First-principles data

## UCdLi2S4 (space group P2/m)
r2SCAN shifted to the HSE06 gap results
n(0): 2.37
electronic dielectric constant: 5.62
589 nm refractive index: 2.52
optical birefringence (λ → ∞): 0.214
birefringence Δn at 589 nm: 0.350
absorption threshold for vertical transitions at α = 1 μm⁻¹: 2.65 eV

## VMn2Br6 (space group C2/m)
r2SCAN+U+rVV10 shifted to the HSE06 gap results
n(0): 1.96
electronic dielectric constant: 3.84
589 nm refractive index: 2.01
optical birefringence (λ → ∞): 0.057
birefringence Δn at 589 nm: 0.067
Abbe value: 28

## VCrLa2S6 (space group P2_1/c)
r2SCAN shifted to the HSE06 gap results
n(0): 2.84
electronic dielectric constant: 8.08
589 nm refractive index: 3.35
optical birefringence (λ → ∞): 0.141
birefringence Δn at 589 nm: 0.336
absorption threshold for vertical transitions at α = 1 μm⁻¹: 1.95 eV

## PuNa2SbSe4 (space group P2/m)
r2SCAN+rVV10 shifted to the HSE06 gap results
n(0): 2.80
electronic dielectric constant: 7.83
589 nm refractive index: 3.12
optical birefringence (λ → ∞): 0.319
birefringence Δn at 589 nm: 0.458
absorption threshold for vertical transitions at α = 1 μm⁻¹: 1.92 eV

## AgVS2O8 (space group R-3)
r2SCAN+U shifted to the HSE06 gap results
n(0): 1.78
electronic dielectric constant: 3.18
589 nm refractive index: 1.81
optical birefringence (λ → ∞): 0.004
birefringence Δn at 589 nm: 0.003
Abbe value: 38

## CeB2O4Cl (space group P-1)
r2SCAN+U shifted to the HSE06 gap results
n(0): 1.72
electronic dielectric constant: 2.95
589 nm refractive index: 1.73
optical birefringence (λ → ∞): 0.039
birefringence Δn at 589 nm: 0.039
Abbe value: 68

## Li2CsSb (space group Pmmn)
r2SCAN+rVV10 shifted to the HSE06 gap results
n(0): 2.46
electronic dielectric constant: 6.07
589 nm refractive index: 3.05
optical birefringence (λ → ∞): 0.050
birefringence Δn at 589 nm: 0.382
absorption threshold for vertical transitions at α = 1 μm⁻¹: 2.03 eV

## PaMg2Cs3S6 (space group C2/m)
r2SCAN+rVV10 shifted to the HSE06 gap results
n(0): 2.17
electronic dielectric constant: 4.72
589 nm refractive index: 2.27
optical birefringence (λ → ∞): 0.037
birefringence Δn at 589 nm: 0.055
Abbe value: 16

## MgCo3P8O24 (space group C2)
r2SCAN+U shifted to the HSE06 gap results
n(0): 1.62
electronic dielectric constant: 2.64
589 nm refractive index: 1.64
optical birefringence (λ → ∞): 0.028
birefringence Δn at 589 nm: 0.029
Abbe value: 73

## NdS3O11H (space group P2_1/c)
r2SCAN shifted to the HSE06 gap results
n(0): 1.59
electronic dielectric constant: 2.53
589 nm refractive index: 1.60
optical birefringence (λ → ∞): 0.012
birefringence Δn at 589 nm: 0.012
Abbe value: 72

## OsNaKCl6 (space group P312)
r2SCAN+rVV10 shifted to the HSE06 gap results
n(0): 1.83
electronic dielectric constant: 3.34
589 nm refractive index: 1.94
optical birefringence (λ → ∞): 0.041
birefringence Δn at 589 nm: 0.216
absorption threshold for vertical transitions at α = 1 μm⁻¹: 1.64 eV

## K2BaNpS4 (space group P2/m)
r2SCAN+rVV10 shifted to the HSE06 gap results
n(0): 2.09
electronic dielectric constant: 4.38
589 nm refractive index: 2.20
optical birefringence (λ → ∞): 0.174
birefringence Δn at 589 nm: 0.230
absorption threshold for vertical transitions at α = 1 μm⁻¹: 2.56 eV